First-principles data

LaPt2P2 [I4/mmm] / r2SCAN / NN Pt–P separation: 2.41 Å / NN La–P separation: 3.23 Å
orthorhombic Ca3Rh2Zn9 [Immm, orthorhombic] / r2SCAN / C11: 132 GPa / C12: 43.5 GPa / C13: 70.5 GPa / C22: 102 GPa / C23: 45.7 GPa / C33: 92.3 GPa
tetragonal YTh4S5 [I4/m, tetragonal] / r2SCAN / NN Y–S separation: 2.76 Å / NN Th–S separation: 2.85 Å
triclinic CoC8O4F4·4H2O [P-1, triclinic] / r2SCAN+U+rVV10 / electron effective mass at 19° from [11−1]: 3.2 m₀ / electron effective mass at 16° from [101]: 11 m₀ / electron effective mass m* along a direction tilted 13° from the reciprocal axis b*: 34 m₀
orthorhombic ordered Sr0.5Ca0.5Pd5 [Pmmm, orthorhombic] / r2SCAN / real part of the relative permittivity at 633 nm: -10 / imaginary part of the relative permittivity at 633 nm: 18
WMo3Te2Se2S4 [P3m1] / r2SCAN+rVV10 / volume-normalized absorption cross section of a small nanosphere in water (400–700 nm): 5.7 μm²/μm³ / volume-normalized absorption cross section of a small nanosphere in water (700–1350 nm): 0.98 μm²/μm³
V3RhIr2 [P4/mmm] / r2SCAN / imaginary dielectric function ε2 (interband only) at 0.5 eV: 41 / imaginary dielectric function ε2 (interband only) at 0.75 eV: 29 / imaginary dielectric function ε2 (interband only) at 1 eV: 26 / imaginary dielectric function ε2 (interband only) at 1.25 eV: 29 / imaginary dielectric function ε2 (interband only) at 1.5 eV: 36 / imaginary dielectric function ε2 (interband only) at 2 eV: 38
AgPtInO4 [Imma] / r2SCAN / energy above the convex hull: 103 meV atom⁻¹ / cohesion energy: 4.13 eV per atom / ρ: 8.47 g/cm^3 / formation energy per atom including spin-orbit coupling: -0.957 eV per atom